At the r2SCAN+rVV10 level, an unsupported 8-cation-layer (101) slab cleaved from ferroelectric o-ZrO2 (Pca21) (polar axis: c, cell area: 37 Å², HCl uptake: 1 per face per cell, face labels: as-cut polarization) (remark: not checked against measurements; the film left that phase as it relaxed, and what it became depends on the search; sensitive to the arrangement of H) shows a vacuum level of the positively polarized surface relative to the negatively polarized surface of 0.06 eV.